First-principles data

sodium potassium bismuth fluoride Na2KBiF6 [Fm-3m, No. 225]
functional: DFT (r2SCAN)
orientationally averaged effective hole mass (harmonic average): 1.839 m_0